Simulation summary

r²SCAN+rVV10 run on Ta2NbSe2S4 in P3m1, #156 finished: m(Nb) = 0.53 μB
DFT (r2SCAN) run on Y3Au4Ge2 in C2/m, #12 finished: energy width ΔE of the hyperbolic window = 0.00 eV, mean interband ε″ (800–2500 nm) = 36
r²SCAN+U+rVV10 run on CsTlFe2I8 in P-3, #147 finished: valence-band separation Ev1 − Ev2 within the VBM spin channel = 0.01 eV
r²SCAN+rVV10 run on TmTe2 in P4/nmm, #129 finished: modulus of elasticity in shear = 28.1 GPa, Young modulus = 74.2 GPa, Poisson's coefficient ν = 0.32, calculated density = 8.39 g/cc, bulk modulus = 67.8 GPa, universal elastic anisotropy index = 0.84
DFT (r2SCAN) run on NaAc2TaO6 in P21/c finished: electron band mass = 2.50 m_0
DFT (r2SCAN) run on YbNi2H6 in P6/mmm, #191 finished: magnitude of CQ(H) = 0.034 MHz, highest pure quadrupole resonance frequency of hydrogen = 0.029 MHz
r²SCAN+U run on Fe2Ti3P6O24Te in P1 finished: mean atomic volume = 12.5 Å3/atom
hybrid DFT (HSE06) run on FeV3(PO4)6 in R3, #146 finished: calculated minimum direct band gap = 2.50 eV